DFT results

When the elementary step PF₃* + * → PF₂* + F* on Rh(100) is calculated with rev-vdW-DF2, the length of the breaking F-P bond in the transition state is 2.28 Å, the transition-state imaginary-mode wavenumber with immobile slab atoms, sign dropped is 192 cm^-1, the transition-state net Bader charge of the adsorbate is -0.36 e and the zero-point vibrational energy correction to the forward reaction barrier is -0.05 eV.